DFT results

[MACE-MPA-0 (machine-learned potential)] Nb2TiSiC4 [P3m1], neutral C vacancy (next to 4 Nb), 32-atom cell, from the pure elements: ΔEf = 0.81 eV
[PET-MAD-S 1.6 (machine-learned potential)] RuCu2Al3 [P4/mmm], neutral point defect v_Al (8-fold site), 24 atoms per supercell, pure elements as reference: ΔEf = 1.24 eV
[SOGGA] MgV2O2F8, neutral point defect Va_F (site 2 of 3) in a sheet, 26 atoms per supercell, pure elements as reference (remark: doubtful: it includes the strain energy of another functional's geometry): ΔEf = 3.70 eV
[r²SCAN+D3(BJ)+SOC] MgZrPd [P31m], neutral point defect Mg_Pd (6-fold site), 27 atoms per supercell, pure elements as reference (remark: doubtful: it includes the strain energy of another functional's geometry): ΔEf = 2.33 eV
[PET-OMat-S (machine-learned potential)] MgMo4Ir5 [P4/mmm], neutral point defect v_Mo (site 2 of 2), 40 atoms per supercell, pure elements as reference: ΔEf = 2.77 eV
[SevenNet-l3i5 (machine-learned potential)] LaOs4As12 [Im-3], neutral Os vacancy, 34-atom cell, from the pure elements: ΔEf = 2.06 eV
[HSE06+D3(BJ)] TaW3S5Se3 [P1], neutral point defect v_Se (site 1 of 3), 24 atoms per supercell, pure elements as reference (remark: doubtful: it includes the strain energy of another functional's geometry): ΔEf = 4.00 eV
[PET-MAD-S 1.6 (machine-learned potential)] Mg4Pt5Sn6 [Cm], neutral point defect v_Pt (site 1 of 5), 45 atoms per supercell, pure elements as reference: ΔEf = 2.19 eV
[rev-vdW-DF2] Ca4SnP [P4/mmm], neutral point defect v_Sn, 24 atoms per supercell, pure elements as reference (remark: doubtful: it includes the strain energy of another functional's geometry): ΔEf = 3.05 eV
[PET-OMAD-S (machine-learned potential)] LaZnSi [P63/mmc], neutral point defect Si_i, 36 atoms per supercell, pure elements as reference: ΔEf = 0.37 eV
[r²SCAN+D3(BJ)] MgCdZn2Te4 [R3m], neutral point defect v_Mg, 32 atoms per supercell, pure elements as reference (remark: doubtful: it includes the strain energy of another functional's geometry): ΔEf = 3.99 eV
[r2SCAN] ScAgH4Cr2O10 [P-1], neutral point defect H_i, 36 atoms per supercell, pure elements as reference (remark: doubtful): ΔEf = -0.43 eV
[r²SCAN+D4] CdZn4Te5 [Cm], neutral Te vacancy (site 2 of 5), 30-atom cell, from the pure elements (remark: doubtful: it includes the strain energy of another functional's geometry): ΔEf = 2.75 eV
[PBEsol] Zr8CN7 [P4/mmm], neutral point defect v_N (site 4 of 4), 32 atoms per supercell, pure elements as reference: ΔEf = 3.36 eV
[r2SCAN] SrMgCu2 [P63/mmc], neutral point defect v_Sr, 32 atoms per supercell, pure elements as reference: ΔEf = 2.58 eV
[HSE06] ZrTa2AlC2 [P63/mmc], neutral O interstitial, 48-atom cell, from the pure elements (remark: doubtful: it includes the strain energy of another functional's geometry): ΔEf = -3.57 eV
[PBEsol] Zr2Ir2CoNiAl2 [P-4m2], neutral point defect v_Zr, 32 atoms per supercell, pure elements as reference: ΔEf = 3.20 eV
[PET-OMAD-S (machine-learned potential)] Pb4Sn2Se3Te3 [P1], neutral point defect v_Pb (site 4 of 4), 24 atoms per supercell, pure elements as reference: ΔEf = 1.22 eV
[LDA] Ba2GaBi5 [I4mm], neutral N interstitial, 32-atom cell, from the pure elements (remark: doubtful: it includes the strain energy of another functional's geometry): ΔEf = 0.47 eV
[PET-OMat-S (machine-learned potential)] BaPd2Ga [Pmmn], neutral point defect v_Ba, 32 atoms per supercell, pure elements as reference: ΔEf = 2.66 eV
[r2SCAN] SnSi5 [P3m1], neutral Si-on-Sn antisite (site 1 of 2), 36-atom cell, Sn-rich: ΔEf = -0.85 eV
[LDA] SrZnB2O5 [C2], neutral point defect v_O (site 3 of 3), 27 atoms per supercell, pure elements as reference (remark: doubtful: it includes the strain energy of another functional's geometry): ΔEf = 5.69 eV
[PBEsol] La2Y2O [P4/mmm], neutral Y-on-La antisite, 30-atom cell, from the pure elements: ΔEf = 0.17 eV
[PBEsol] Mg2Pd5Au5 [C2/m], neutral point defect Mg_Pd (next to 6 Au, 2 Mg and 4 Pd), 36 atoms per supercell, pure elements as reference (remark: doubtful): ΔEf = -1.13 eV
[PBEsol+D3(BJ)] Ga2AlBAs4 [R3m], neutral point defect v_Al, 72 atoms per supercell, pure elements as reference (remark: doubtful: it includes the strain energy of another functional's geometry): ΔEf = 2.73 eV
[PET-MAD-S 1.6 (machine-learned potential)] Cd6HgSe7 [R3m], neutral point defect v_Se (site 4 of 7), 42 atoms per supercell, pure elements as reference: ΔEf = 3.04 eV
[SevenNet-l3i5 (machine-learned potential)] VPtS4 [C2/m], neutral point defect Va_S (next to 2 Pt and 1 V), 36 atoms per supercell, pure elements as reference (remark: doubtful: it includes the strain energy of another functional's geometry): ΔEf = 0.64 eV
[PBEsol] KV5S8 [C2/m], neutral point defect Va_V (site 1 of 3), 28 atoms per supercell, pure elements as reference: ΔEf = 3.03 eV
[r2SCAN] SnSi9 [I-4], neutral Sn interstitial, 30-atom cell, Sn-rich: ΔEf = 4.84 eV
[PET-OMat-S (machine-learned potential)] Hf3Zr3Ti2N8 [Cm], neutral point defect v_Ti (site 2 of 2), 48 atoms per supercell, pure elements as reference: ΔEf = 2.40 eV
[LDA] SrMg5Bi4 [P-3m1], neutral point defect v_Mg (6-fold site), 40 atoms per supercell, pure elements as reference (remark: doubtful: it includes the strain energy of another functional's geometry): ΔEf = 1.51 eV
[HSE06] Y3IrPtAgIn3 [P3], neutral point defect In_i, 27 atoms per supercell, pure elements as reference (remark: doubtful: it includes the strain energy of another functional's geometry): ΔEf = 2.15 eV